Compound; Space group; Case; Method; Remark; Surface energy [J/m2]
KZrSe2F; P21/m; (010) facet, d_slab = 7.7 Å; DFT-LDA; doubtful: it includes the strain energy of another functional's geometry; 0.6